Simulation summary

1. bare W(110) against amorphous Si3N4 having 4.3 NH2 and 4.3 NH sites per nm², initial uptake of bis(cyclopentadienyl)dimethylhafnium after the inhibitor bis(dimethylamino)dimethylsilane (100 Pa; a layer with a one-molecule gap in each cell wherever it stays), precursor at 10 Pa: transition-state theory on r2SCAN+rVV10 (no better than guessing on published processes) (remark: this method missed its lab check on sticking probabilities; first steps on ideal surfaces, not a film's selectivity; one patch of a glass that a learned potential made; the limits are for a further step that takes 1 s or no time; the slab has a lower form; this approach missed its lab check on selectivity; uptake on W(110) is rough) lower limit of log_10[R_uptake(W(110))/R_uptake(Si3N4)] at 250 °C 3.2, lower limit of log_10[R_uptake(W(110))/R_uptake(Si3N4)] at 350 °C 0.6, upper estimate of log10 of the uptake rate on W(110) relative to Si3N4 at 250 °C 7.9, upper estimate of log10 of the uptake rate on W(110) relative to Si3N4 at 350 °C 7.7